crystal; case; theory; remark; In 1s XPS binding energy shift (initial-state approximation) referenced to the mean of all In sites in the defect-free film [eV]; initial-state indium 1s core-electron binding energy minus that of the same atom without the defect [eV]
amorphous InGaZnO4 of low density (5.24 g/cm³); "In atom (bonded to 5 O; 3.49 Å from the defect) at an O vacancy holding two H (charge +2; as one H on metal and a hydroxyl; the missing O was bonded to 2 Ga and 1 Zn; nearest metals Ga at 1.9 Å, Ga at 1.9 Å, Zn at 2.6 Å, In at 3.6 Å and Ga at 3.8 Å)"; r2SCAN meta-GGA; "not checked against measurements; a learned potential made the glass; without the cell's charged background, about 0.2 eV higher per unit of positive charge; with the core hole its sign may differ"; -0.10; -0.14